- Al at the symmetric Σ11 (332)[1-10] tilt GB in face-centered cubic Cu, 0.83 solute atoms per nm²: RPBE (remark: the same calculation in r2SCAN missed its lab check) segregation energy at the most stable site, relative to the most stable site in bulk Cu (negative = bound) -0.07 eV
- 4H-SiC(0001), with one H on each top Si atom, after adsorbing 4.1 HF per nm², removal of one surface atom as SiF4(g), 0.98 nm² cell: rev-vdW-DF2//r²SCAN+rVV10 (remark: not checked against measurements; a rebuilt layer, which a real surface needn't reach; an upper bound; on the hexagonally stacked one of this polytype's two terraces) ΔE_removal at the most favorable site found, with any ligands drawn from the surface 2.66 eV
- wurtzite GaN with 12.5% Zn and 12.5% Ti on the cation sublattice, stress-free, one quasi-random Ga36Zn6Ti6N48 cell: r²SCAN+rVV10 crystal density 5.806 g cm⁻³, effective polar-mode frequency perpendicular to the c-axis 535 cm^-1, ω_eff,∥ of the polar phonons (∥ c) 493 cm^-1
- amorphous Ga₂O₃ (a-Ga₂O₃), Ga atom (with a share of the trapped electrons; neighbours O at 1.86, 1.92 and 1.94 Å; nearest metal Ga at 2.41 Å; 2.48 Å from the defect) at interstitial H (charge -1; as a hydroxyl; nearest metals Ga at 2.5 Å, Ga at 2.6 Å, Ga at 2.6 Å, Ga at 2.7 Å and Ga at 3.0 Å): r2SCAN (remark: a learned potential made the glass; metals trap two of the electrons, and in HSE06 such forms are almost never as stable as charge +1) change in atomic-sphere s occupancy Δns (same atom, with the defect minus without) 0.15
- reaction B(CH₃)₃(g) + SiH₄(g) → CH₃B(CH₃)SiH₃(g) + CH₄(g): PBE0-D3(BJ)//ωB97X-D3(BJ) (remark: not checked against measurements) enthalpy of the singlet transition state relative to the separated reactants at 298 K 102.3 kJ mol⁻¹
- gaseous trifluoroiodomethane (CF3I), F atom (bonded to C; one of 3 alike), isolated molecule: r²SCAN on r²SCAN+rVV10 geometries ground-state q_Bader(F) -0.66 e, q_Bader(F) with the core hole (hole charge included) 0.07 e
- Cl-Si(100) surface (2×1, 1 Cl on each dimer atom), etch step (*Si)2(*SiCl)SiCl + HCl(g) → (*Si)2SiCl2 + *SiHCl (HCl breaking the Si-Si dimer bond; biaxially strained by -2%), 1.14 nm² cell: transition-state theory on RPBE//r²SCAN+rVV10 (remark: r2SCAN+rVV10 missed its lab check on barriers) log₁₀[r(1 Torr, 25 °C)/s⁻¹] for reaction from the gas phase (r per free site) -39.1, log₁₀[r(1 Torr, 250 °C)/s⁻¹] for reaction from the gas phase (r per free site) -21.3, log₁₀[r(1 Torr, 600 °C)/s⁻¹] for reaction from the gas phase (r per free site) -11.7
- bixbyite In₂O₃ (space group Ia-3, cubic), sulfur dopant on an oxygen site (SO), net spin 0 μB at charge +2 and 1 μB at charge +1: r2SCAN (remark: one charge is never the lowest (negative U); from an extrapolated curve; such barriers missed their lab check, and real ones can be far lower) classical e⁻ capture barrier (CCD curve crossing, q_initial = +2) 0.33 eV, ΔEb for e⁻ capture (Marcus), initial charge state +2 0.22 eV
- amorphous InGaZnO_x (In/Ga/Zn molar ratio 3/1/1), O atom (bonded to 3 In and 1 Ga; 2.80 Å from the defect) at interstitial H (charge -1; as H on metal; nearest metals Zn at 1.7 Å, In at 1.9 Å, In at 3.0 Å, In at 3.3 Å and Ga at 3.4 Å): HSE06 on r²SCAN geometries (remark: such values missed their lab check; a learned potential made the glass; usually not the lowest form at this charge) C_Q (e²qQ/h) of ¹⁷O 2.76 MHz
- amorphous InGaZnO₄ generated with a cooling rate of 270 K/ps, In atom (bonded to 4 O; to 6 O without the defect; 3.01 Å from the defect) at interstitial H (charge +1; as a hydroxyl; nearest metals Ga at 2.4 Å, Ga at 2.6 Å, In at 2.7 Å, In at 2.8 Å and Ga at 2.9 Å): HSE06 on r²SCAN geometries (remark: such values missed their lab check, which had only other elements; a learned potential made the glass) ¹¹⁵In C_Q 276 MHz
- alpha-Al₂O₃ (space group R-3c, rhombohedral), phosphorus dopant on an oxygen site (PO), net spin 0 μB at charge +7 and 1 μB at charge +6: DD-r²SCAN (remark: it has rearranged away from the named sites; one charge is never the lowest (negative U); the same atoms are lower as another defect; an unsure charge correction; such values missed their lab check) FWHM at 0 K of the luminescence from electron capture by a centre of charge +7 0.73 eV, full width at half maximum of the emission band at 0 K for hole capture at charge +6 0.81 eV
- CNC(CH₂)NC on Ru(0001) with 3.9 preadsorbed N atoms per nm², 1.02 nm² cell: rev-vdW-DF2 (remark: this method missed its lab check on clean surfaces; the layer rearranges into a higher form than its reference, and a lower one may exist; the search may have missed a lower arrangement of the layer) formation energy referenced to gas-phase CH₄, NH₃ and H₂ 6.36 eV, change in adsorbate binding energy from the clean surface (positive = weakened, negative = strengthened) 1.12 eV
- MoP (space group P-6m2), free-standing 3.02 nm thick (0001) film, 19 atomic layers, both faces P-terminated, 300 K, current along [11-20]: PBEsol + non-self-consistent spin-orbit coupling on rescaled r²SCAN geometries (remark: not checked against measurements) width-normalized ballistic conductance at ΔEF = -0.2 eV 20.3 G₀/nm, width-normalized ballistic conductance at ΔEF = -0.1 eV 20.8 G₀/nm, width-normalized ballistic conductance at ΔEF = +0.1 eV 23.3 G₀/nm, width-normalized ballistic conductance at ΔEF = +0.2 eV 22.4 G₀/nm
- beta-Si₃N₄, nitrogen antisite on the silicon site (NSi), net spin 1 μB at charge +2 and 0 μB at charge +1: DD-r²SCAN (remark: a lower electronic state was found; one vibration describes it poorly; such values missed their lab check) energy of the effective phonon mode at charge +2, 1D configuration coordinate for the +2/+1 transition 48 meV, Huang–Rhys factor S for relaxation in charge state +1 from the geometry of charge state +2 20, energy of the effective phonon mode at charge +1, 1D configuration coordinate for the +2/+1 transition 63 meV, FWHM at 0 K of the luminescence from electron capture by a centre of charge +2 0.41 eV
- anatase TiO₂(101) after fluorination to 10.3 F nm⁻², reaction Ti* + 4 F* + 4 Al(CH3)3(g) → Ti vacancy + Ti(CH3)4(g) + 4 AlF(CH3)2(g) at a top Ti atom (originally bonded to 4 O and 2 F), 1.16 nm² cell: rev-vdW-DF2//r²SCAN+rVV10 (remark: r2SCAN+rVV10 missed its lab check on which materials etch) overall ΔE per removed atom 3.68 eV
- acid-base equilibrium CeF₂(H₂O)₆⁺ = CeF₂(OH)(H₂O)₂⁰ + 3 H₂O + H⁺ in aqueous medium: r²SCAN-D4/SMD//B3LYP-D4 with no outer waters and a literature proton hydration energy (remark: the same calculation in ωB97M-V/SMD missed its lab check; the method's mean absolute error on like measurements is 4.0 log units; Ce's f orbital was held fixed, which can move it by several kJ/mol) pK_a at 25 °C 11.8